* CoCu7 [P21/m, monoclinic], (0 1 0) surface plane, 5.0 Å thin film: r2SCAN (remark: doubtful: the cell isn't fully relaxed) DOS within ~0.2 eV of EF 0.466 states/eV per atom, near-EF spin polarization -8.82 %, maximum spin magnetic moment on a single atom 2.021 Bohr magnetons
* Li2LaSbO4 [Imma, orthorhombic]: PBEsol cell volume per atom 14 Å³/atom
* SrAg3Ga2 [P-1], neutral C interstitial, 24-atom cell, from the pure elements: r2SCAN formation energy 2.8 eV
* SnSi8C [Cm, monoclinic]: PBEsol formation enthalpy 0.2 eV atom⁻¹
* WMo2Cr [P4/mmm, tetragonal]: r2SCAN+rVV10 DOS within ~0.4 eV of EF 0.620 states/eV per atom
* HfGeO4 [P21212]: M08-HX calculated largest spacing between adjacent energy levels near the Fermi level 8.734 eV, calculated ε(lowest unoccupied) − ε(highest occupied) 8.734 eV
* ordered In0.625Ga0.125Al0.25As [Pm, monoclinic], neutral Al vacancy (site 1 of 2), vs. pure elements, 32 atoms/cell: MACE-MPA-0 (machine-learned potential) formation energy 2.8 eV
* In7As2Sb5 [P1, triclinic], S on the As site (site 2 of 2), 1 in every 4 substituted: HSE06 (remark: doubtful) substitution energy E_sub 0.2 eV
* Pt2Ag3 [R-3m, rhombohedral], (10-11) surface plane, 4.8 Å thin film: r2SCAN calculated energy band gap 0.0 eV
* Sc3Ru2PdIn3 [P-62m], (10-10) surface, 19.8 Å film: r2SCAN+SOC DOS within ~0.2 eV of EF 0.684 states/eV per atom
* Nb3Ir [Pm-3n, cubic], Lu on the Ir site, 6.25% Lu substitution: r2SCAN+D3(BJ)-ATM+SOC DOS within ~0.4 eV of EF 0.673 states/eV per atom
* CaZn2AlSi [I-4m2], neutral Ca vacancy, 25-atom cell: r2SCAN DOS within ~0.4 eV of EF 0.256 states/eV per atom